r2SCAN gives Li3NpTi2Se6 (C2/m) a net spin moment of 0.5 μ_B/atom.

r2SCAN+rVV10 gives C10H8Cl4N2Re (Pc) a number of electrons in occupied 2p states per C atom of 2.6, a centre of gravity of the occupied C 2p states with respect to the top of the valence band of -5.28 eV, a number of electrons in occupied 3p states per Cl atom of 5.4 and a centre of gravity of the occupied Cl 3p states with respect to the top of the valence band of -2.53 eV.